Q: What does the study of a defect (r2SCAN, against HSE06's band edges) give for interstitial Cu in La2W2O9 (P-1)?
A: The ΔH_f of the defect at E_F = E_VBM + E_g/2 in its most favorable growth limit is 0.07 eV and the formation energy of the interstitial with the Fermi level at midgap, referenced to the pure element is 0.07 eV.

Q: What does the study of a defect (r2SCAN+rVV10, against HSE06's band edges, with one trapped carrier's self-interaction removed) give for a bismuth atom occupying a silicon lattice site in SSiTe (No. 14)?
A: The ΔH_f of the defect at E_F = E_VBM + E_g/2 in its most favorable growth limit is 1.87 eV.

Task: estimate the the study of a defect (r2SCAN+rVV10, against HSE06's band edges) result for a silicon atom occupying a selenium lattice site in ordered W₀.₇₅Mo₀.₂₅Se₂ (No. 187).
Answer: ΔH_f of the defect at E_F = E_VBM + E_g/2 in its most favorable growth limit 2.23 eV

Task: estimate the the study of a defect (r2SCAN, against HSE06's band edges) result for a cobalt interstitial defect in protoenstatite (MgO₃Si).
Answer: ΔH_f of the defect at E_F = E_VBM + E_g/2 in its most favorable growth limit 3.21 eV and formation energy of the interstitial with the Fermi level at midgap, referenced to the pure element 3.21 eV